Simulation summary

We ran DFT-PBEsol on Fe4Pt in I4/m (spins parallel) and found that its lattice constant a is 6.521 Å, its lattice constant c is 2.848 Å, its density is 11.48 g/cm³ and its mean distance to the nearest neighbour is 2.476 Å.